crystal & system & functional & remark & result \\
\hline
a-InGaZnO (In:Ga:Zn = 2:1:2) & O atom (bonded to 1 In, 1 Ga and 2 Zn; 2.85 Å from the defect) at an O vacancy holding one H (charge +1; as H on metal; the missing O was bonded to 2 In and 1 Ga; nearest metals In at 2.0 Å, Ga at 2.0 Å, In at 2.1 Å, Ga at 3.2 Å and Zn at 3.6 Å) & HSE06 on r²SCAN geometries & such values missed their lab check; a learned potential made the glass; includes a lasting rearrangement of the glass & ¹⁷O quadrupole coupling C_Q (eQV_zz/h) 2.55 MHz \\
a-Ga-Zn-O (cation ratio Ga:Zn = 1:1) & O atom (bonded to 1 Ga and 3 Zn; 3.43 Å from the defect) at interstitial H (charge -1; as H on metal; nearest metals Zn at 1.7 Å, Zn at 1.8 Å, Ga at 3.0 Å, Ga at 3.1 Å and Ga at 3.1 Å) & r²SCAN & such values missed their lab check; a learned potential made the glass; usually not the lowest form at this charge; the sign means little, as η is near 1 & ¹⁷O quadrupole coupling C_Q (eQV_zz/h) 4.10 MHz; EFG asymmetry parameter η 0.98 \\
a-InGaZnO (In:Ga:Zn = 2:1:3) & O atom (bonded to 1 In, 1 Ga and 2 Zn; 2.85 Å from the defect) at an O vacancy holding two H (charge 0; as two H on metals; the missing O was bonded to 2 In and 2 Zn; nearest metals In at 2.2 Å, In at 2.2 Å, Zn at 2.4 Å, Zn at 3.1 Å and Zn at 3.1 Å) & r²SCAN & such values missed their lab check; a learned potential made the glass & ¹⁷O quadrupole coupling C_Q (eQV_zz/h) -2.34 MHz; EFG asymmetry parameter η 0.86 \\
amorphous In-Ga-Zn oxide (In:Ga:Zn = 4:1:1) & O atom (bonded to 3 In and 1 Zn at 2.04 to 2.27 Å), defect-free, quenched sample 7 & r²SCAN & such values missed their lab check; a learned potential made the glass & ¹⁷O quadrupole coupling C_Q (eQV_zz/h) 1.96 MHz; EFG asymmetry parameter η 0.11 \\
a-InGaZnO (In:Ga:Zn = 1:2:1) & O atom (bonded to 1 In, 1 Ga and 1 Zn at 1.84 to 2.14 Å), defect-free, quenched sample 7 & HSE06 on r²SCAN geometries & such values missed their lab check; a learned potential made the glass & ¹⁷O quadrupole coupling C_Q (eQV_zz/h) 4.84 MHz \\
a-In-Ga-O (cation ratio In:Ga = 1:5) & O atom (bonded to 1 In and 2 Ga; 2.93 Å from the defect) at an O vacancy holding one H (charge +1; as H on metal; the missing O was bonded to 1 In and 2 Ga; nearest metals Ga at 1.9 Å, Ga at 2.1 Å, In at 2.2 Å, Ga at 3.6 Å and Ga at 3.6 Å) & HSE06 on r²SCAN geometries & such values missed their lab check; a learned potential made the glass & ¹⁷O quadrupole coupling C_Q (eQV_zz/h) 5.03 MHz \\
a-In-Ga-O (cation ratio In:Ga = 1:2) & O atom (bonded to 1 In and 2 Ga; 2.21 Å from the defect) at interstitial H (charge +1; as a hydroxyl; nearest metals Ga at 2.3 Å, Ga at 2.4 Å, In at 2.8 Å, Ga at 3.0 Å and Ga at 3.0 Å) & r²SCAN & such values missed their lab check; a learned potential made the glass & ¹⁷O quadrupole coupling C_Q (eQV_zz/h) 4.76 MHz; EFG asymmetry parameter η 0.80 \\
InGaZnO$_4$ with an amorphous structure & O atom (bonded to 2 In, 1 Ga and 1 Zn; 2.93 Å from the defect) at an O vacancy (charge +2; the missing O was bonded to 3 In; nearest metals In at 2.1 Å, In at 2.2 Å, In at 2.4 Å, Ga at 3.2 Å and In at 3.3 Å) & HSE06 on r²SCAN geometries & such values missed their lab check; a learned potential made the glass & ¹⁷O quadrupole coupling C_Q (eQV_zz/h) 3.15 MHz \\
amorphous In-Ga-Zn oxide (In:Ga:Zn = 1:3:6) & O atom (bonded to 1 In and 3 Zn at 1.92 to 2.24 Å), defect-free, quenched sample 5 & HSE06 on r²SCAN geometries & such values missed their lab check; a learned potential made the glass & ¹⁷O quadrupole coupling C_Q (eQV_zz/h) -2.26 MHz \\
amorphous In-Zn oxide (In:Zn = 1:1) & O atom (bonded to 1 In and 2 Zn; 3.20 Å from the defect) at interstitial H (charge -1; as H on metal; nearest metals Zn at 1.6 Å, Zn at 1.7 Å, In at 3.3 Å, Zn at 3.5 Å and In at 3.6 Å) & LAK on r²SCAN geometries & such values missed their lab check; a learned potential made the glass; usually not the lowest form at this charge & ¹⁷O quadrupole coupling C_Q (eQV_zz/h) 4.83 MHz \\
amorphous In-Ga-Zn oxide (In:Ga:Zn = 2:3:1) & O atom (bonded to 2 Ga and 1 Zn; 3.51 Å from the defect) at an O vacancy (charge 0; the missing O was bonded to 2 Ga and 1 Zn; nearest metals Ga at 1.5 Å, Zn at 1.8 Å, In at 2.5 Å, Ga at 3.0 Å and Zn at 3.2 Å) & LAK on r²SCAN geometries & such values missed their lab check; a learned potential made the glass & ¹⁷O quadrupole coupling C_Q (eQV_zz/h) 5.80 MHz \\
amorphous In2O3 & O atom (bonded to 3 In at 2.03 to 2.16 Å), defect-free, quenched sample 5 & HSE06 on r²SCAN geometries & such values missed their lab check; a learned potential made the glass & ¹⁷O quadrupole coupling C_Q (eQV_zz/h) 4.56 MHz \\
a-In-Zn-O (cation ratio In:Zn = 5:1) & O atom (neighbours Zn at 1.98 Å (which has 4 O), In at 2.22 Å (5 O), In at 2.27 Å (6 O), In at 2.29 Å (5 O); 2.83 Å from the defect) at interstitial H (charge -1; as H on metal; nearest metals In at 1.7 Å, In at 2.5 Å, In at 3.1 Å, In at 3.3 Å and In at 3.4 Å) & HSE06 on r²SCAN geometries & such values missed their lab check; a learned potential made the glass; usually not the lowest form at this charge; includes a lasting rearrangement of the glass & ¹⁷O quadrupole coupling C_Q (eQV_zz/h) 3.93 MHz; EFG asymmetry parameter η 0.35 \\
a-InGaZnO (In:Ga:Zn = 2:1:1) & O atom (bonded to 3 In; 3.44 Å from the defect) at an O vacancy with one H 2.3 Å away (charge -1; as H on metal; the missing O was bonded to 1 In, 1 Ga and 1 Zn; the metals nearest to the vacant site are Ga at 1.6 Å, In at 1.8 Å, Zn at 2.6 Å, Zn at 2.9 Å and Ga at 3.4 Å) & LAK on r²SCAN geometries & such values missed their lab check; a learned potential made the glass; metals trap two of the electrons, and in HSE06 such forms are almost never as stable as charge +1 & ¹⁷O quadrupole coupling C_Q (eQV_zz/h) 3.52 MHz \\
a-In-Ga-O (cation ratio In:Ga = 2:1) & O atom (bonded to 4 In at 2.14 to 2.25 Å), defect-free, quenched sample 6 & HSE06 on r²SCAN geometries & such values missed their lab check; a learned potential made the glass; the sign means little, as η is near 1 & ¹⁷O quadrupole coupling C_Q (eQV_zz/h) 2.05 MHz \\
amorphous In-Ga-Zn oxide (In:Ga:Zn = 3:1:1) & O atom (of a hydroxyl; neighbours Zn at 2.05 Å (which has 5 O), In at 2.21 Å (5 O), In at 2.50 Å (7 O); H at 0.979 Å; 0.98 Å from the defect) at interstitial H (charge -1; as a hydroxyl; nearest metals Zn at 2.6 Å, In at 2.9 Å, In at 2.9 Å, Ga at 3.0 Å and In at 3.1 Å) & HSE06 on r²SCAN geometries & such values missed their lab check; a learned potential made the glass; it may ionize in a larger cell; metals trap two of the electrons, and in HSE06 such forms are almost never as stable as charge +1 & ¹⁷O quadrupole coupling C_Q (eQV_zz/h) -5.60 MHz; EFG asymmetry parameter η 0.40 \\
a-In-Ga-O (cation ratio In:Ga = 3:1) & O atom (bonded to 4 In; 3.90 Å from the defect) at interstitial H (charge -1; as a hydroxyl; nearest metals In at 2.5 Å, In at 2.5 Å, In at 2.6 Å, In at 2.8 Å and In at 3.2 Å) & LAK on r²SCAN geometries & such values missed their lab check; a learned potential made the glass; metals trap two of the electrons, and in HSE06 such forms are almost never as stable as charge +1; includes a lasting rearrangement of the glass & ¹⁷O quadrupole coupling C_Q (eQV_zz/h) 1.86 MHz \\
a-In-Zn-O (cation ratio In:Zn = 1:5) & O atom (bonded to 2 In and 2 Zn; 3.02 Å from the defect) at an O vacancy holding one H (charge +1; as H on metal; the missing O was bonded to 4 Zn; nearest metals Zn at 1.9 Å, Zn at 2.0 Å, Zn at 2.1 Å, Zn at 2.1 Å and Zn at 3.5 Å) & LAK on r²SCAN geometries & such values missed their lab check; a learned potential made the glass & ¹⁷O quadrupole coupling C_Q (eQV_zz/h) 2.47 MHz \\
a-In-Zn-O (cation ratio In:Zn = 1:2) & O atom (bonded to 2 In and 2 Zn; 1.99 Å from the defect) at interstitial H (charge -1; as a hydroxyl; nearest metals Zn at 2.5 Å, Zn at 2.6 Å, Zn at 2.6 Å, In at 2.7 Å and In at 2.7 Å) & r²SCAN & such values missed their lab check; a learned potential made the glass; it may ionize in a larger cell; metals trap two of the electrons, and in HSE06 such forms are almost never as stable as charge +1; includes a lasting rearrangement of the glass & ¹⁷O quadrupole coupling C_Q (eQV_zz/h) 2.58 MHz; EFG asymmetry parameter η 0.82 \\
amorphous In-Ga-Zn oxide (In:Ga:Zn = 3:1:2) & O atom (bonded to 2 In and 2 Zn; 3.08 Å from the defect) at interstitial H (charge -1; as H on metal; nearest metals Zn at 1.7 Å, In at 1.9 Å, In at 2.2 Å, In at 2.8 Å and In at 3.2 Å) & r²SCAN & such values missed their lab check; a learned potential made the glass; usually not the lowest form at this charge & ¹⁷O quadrupole coupling C_Q (eQV_zz/h) 1.75 MHz; EFG asymmetry parameter η 0.31 \\
a-InGaZnO (In:Ga:Zn = 4:2:3) & O atom (bonded to 2 In and 1 Ga; 3.09 Å from the defect) at an O vacancy holding one H (charge -1; as H on metal; the missing O was bonded to 2 In and 1 Ga; nearest metals In at 1.8 Å, In at 1.8 Å, Ga at 2.1 Å, In at 3.1 Å and Ga at 3.2 Å) & HSE06 on r²SCAN geometries & such values missed their lab check; a learned potential made the glass; it may ionize in a larger cell; metals trap two of the electrons, and in HSE06 such forms are almost never as stable as charge +1 & ¹⁷O quadrupole coupling C_Q (eQV_zz/h) 5.37 MHz \\
a-Ga-Zn-O (cation ratio Ga:Zn = 2:1) & O atom (bonded to 3 Ga; 3.72 Å from the defect) at interstitial H (charge +1; as a hydroxyl; nearest metals Ga at 2.4 Å, Zn at 2.5 Å, Ga at 2.6 Å, Ga at 3.0 Å and Ga at 3.1 Å) & HSE06 on r²SCAN geometries & such values missed their lab check; a learned potential made the glass & ¹⁷O quadrupole coupling C_Q (eQV_zz/h) 6.34 MHz \\
amorphous Ga-Zn oxide (Ga:Zn = 5:1) & O atom (bonded to 3 Ga; 2.93 Å from the defect) at an O vacancy (charge 0; the missing O was bonded to 3 Ga and 1 Zn; nearest metals Ga at 1.6 Å, Ga at 1.8 Å, Ga at 2.1 Å, Zn at 2.7 Å and Ga at 3.5 Å) & HSE06 on r²SCAN geometries & such values missed their lab check; a learned potential made the glass & ¹⁷O quadrupole coupling C_Q (eQV_zz/h) 5.94 MHz \\
a-Ga-Zn-O (cation ratio Ga:Zn = 1:5) & O atom (bonded to 4 Zn; 3.99 Å from the defect) at an O vacancy holding one H (charge -1; as H on metal; the missing O was bonded to 5 Zn; nearest metals Zn at 2.0 Å, Zn at 2.0 Å, Zn at 2.2 Å, Zn at 2.4 Å and Zn at 2.5 Å) & LAK on r²SCAN geometries & such values missed their lab check; a learned potential made the glass; it may ionize in a larger cell; metals trap two of the electrons, and in HSE06 such forms are almost never as stable as charge +1 & ¹⁷O quadrupole coupling C_Q (eQV_zz/h) 2.10 MHz \\
a-InGaZnO (In:Ga:Zn = 5:1:6) & O atom (bonded to 1 In and 3 Zn; 3.37 Å from the defect) at an O vacancy (charge 0; the missing O was bonded to 3 In; nearest metals In at 1.5 Å, In at 2.2 Å, In at 2.6 Å, In at 3.5 Å and Zn at 3.5 Å) & LAK on r²SCAN geometries & such values missed their lab check; a learned potential made the glass; includes a lasting rearrangement of the glass & ¹⁷O quadrupole coupling C_Q (eQV_zz/h) -2.86 MHz \\
a-Ga-Zn-O (cation ratio Ga:Zn = 1:2) & O atom (bonded to 1 Ga and 3 Zn; 2.64 Å from the defect) at an O vacancy holding one H (charge -1; as H on metal; the missing O was bonded to 1 Ga and 3 Zn; nearest metals Zn at 1.3 Å, Ga at 1.7 Å, Zn at 2.0 Å, Zn at 2.1 Å and Zn at 3.2 Å) & HSE06 on r²SCAN geometries & such values missed their lab check; a learned potential made the glass; it may ionize in a larger cell; metals trap two of the electrons, and in HSE06 such forms are almost never as stable as charge +1 & ¹⁷O quadrupole coupling C_Q (eQV_zz/h) 2.67 MHz \\
a-In-Ga-O (cation ratio In:Ga = 1:1) & O atom (bonded to 1 In and 2 Ga; 3.32 Å from the defect) at an O vacancy (charge +2; the missing O was bonded to 2 In and 1 Ga; nearest metals In at 2.3 Å, In at 2.4 Å, Ga at 3.3 Å, In at 3.4 Å and In at 3.6 Å) & r²SCAN & such values missed their lab check; a learned potential made the glass & ¹⁷O quadrupole coupling C_Q (eQV_zz/h) 5.43 MHz; EFG asymmetry parameter η 0.44 \\
amorphous In-Ga-Zn oxide (In:Ga:Zn = 1:1:2) & O atom (bonded to 1 In and 1 Ga; to 2 In and 1 Ga without the defect; 1.67 Å from the defect) at interstitial H (charge -1; as a hydroxyl; nearest metals Ga at 2.3 Å, Zn at 2.4 Å, In at 3.0 Å, Ga at 3.1 Å and In at 3.1 Å) & LAK on r²SCAN geometries & such values missed their lab check; a learned potential made the glass; it may ionize in a larger cell; metals trap two of the electrons, and in HSE06 such forms are almost never as stable as charge +1 & ¹⁷O quadrupole coupling C_Q (eQV_zz/h) 4.16 MHz \\
a-InGaZnO (In:Ga:Zn = 3:2:1) & O atom (bonded to 1 In and 2 Ga; 3.05 Å from the defect) at an O vacancy (charge +2; the missing O was bonded to 2 In, 1 Ga and 1 Zn; nearest metals In at 2.5 Å, Zn at 2.5 Å, In at 2.6 Å, Ga at 3.1 Å and Ga at 3.1 Å) & LAK on r²SCAN geometries & such values missed their lab check; a learned potential made the glass & ¹⁷O quadrupole coupling C_Q (eQV_zz/h) 4.83 MHz \\
amorphous In-Ga-Zn oxide (In:Ga:Zn = 10:1:1) & O atom (bonded to 3 In and 1 Ga; 2.75 Å from the defect) at an O vacancy with one H 2.6 Å away (charge -1; as H on metal; the missing O was bonded to 3 In; the metals nearest to the vacant site are In at 1.9 Å, In at 2.2 Å, In at 2.3 Å, In at 2.9 Å and Zn at 3.2 Å) & HSE06 on r²SCAN geometries & such values missed their lab check; a learned potential made the glass; it may ionize in a larger cell; metals trap two of the electrons, and in HSE06 such forms are almost never as stable as charge +1 & ¹⁷O quadrupole coupling C_Q (eQV_zz/h) 3.30 MHz \\